Calculated properties

crystal & case & method & remark & thermochemical threshold E$_{th}$(0 K) [eV] \\
\hline
dissociative electron capture by gaseous SiH$_3$(CF$_3$) to give SiH$_2$(CF$_3$) + H⁻ & - & B2GP-PLYP-D3(BJ)//ωB97X-D3(BJ) & not checked against measurements & 3.37 \\
gas-phase dissociative ionization e⁻ + Zn(CH2tBu)Cl → Zn(CH2tBu) + Cl⁺ + 2 e⁻ & - & B2GP-PLYP-D3(BJ)//ωB97X-D3(BJ) & not checked against measurements & 17.50 \\
gas-phase ion-pair formation e⁻ + Ga(allyl) → Ga⁺ + allyl⁻ + e⁻ & - & B2GP-PLYP-D3(BJ)//ωB97X-D3(BJ) & not checked against measurements & 7.80 \\
reaction WH$_2$(g) + e⁻ → WH⁺(g) + H(g) + 2e⁻ & - & PBE0-D3(BJ)//ωB97X-D3(BJ) & not checked against measurements & 10.88 \\
the gas-phase ion-pair formation e⁻ + SiHCl → SiCl⁺ + H⁻ + e⁻ & - & r2SCAN-D4//ωB97X-D3(BJ) & not checked against measurements & 9.76 \\
the gas-phase dissociative ionization e⁻ + AsCl2(NHMe) → AsCl(NHMe)⁺ + Cl + 2 e⁻ & - & CCSD(T)//ωB97X-D3(BJ) & not checked against measurements & 10.32 \\
O⁻ + ReF$_5$⁺ ion-pair channel of gas-phase ReOF$_5$ under electron impact & - & ωB97M-V//ωB97X-D3(BJ) & not checked against measurements & 13.54 \\
gas-phase dissociative electron attachment e⁻ + GeCl3(NHMe) → GeCl2(NHMe) + Cl⁻ & - & r2SCAN-D4//ωB97X-D3(BJ) & not checked against measurements & 0.12 \\
H⁻ + GeH(NH$_3$)⁺ ion-pair channel of gas-phase GeH$_2$(NH$_3$) under electron impact & - & ωB97M-V//ωB97X-D3(BJ) & not checked against measurements & 8.49 \\
gas-phase ion-pair formation e⁻ + GeHEt2 → GeEt2⁺ + H⁻ + e⁻ & - & r2SCAN-D4//ωB97X-D3(BJ) & not checked against measurements & 9.19 \\
Cl⁻ + AuCl$_2$⁺ ion-pair channel of gas-phase AuCl$_3$ under electron impact & - & r2SCAN-D4//ωB97X-D3(BJ) & not checked against measurements; a ground state's spin is unsure & 8.20 \\
gas-phase dissociative ionization e⁻ + TaCl5(py) → TaCl5 + pyridine⁺ + 2 e⁻ & py: pyridine & PBE0-D3(BJ)//ωB97X-D3(BJ) & not checked against measurements & 10.20 \\